DFT results

As5 P3 (P3m1), uniaxial [112̄0] strain of +2% by HISS+SOC => density of electronic states g(E) within roughly 0.2 eV on either side of the Fermi level 0.053 states/eV per atom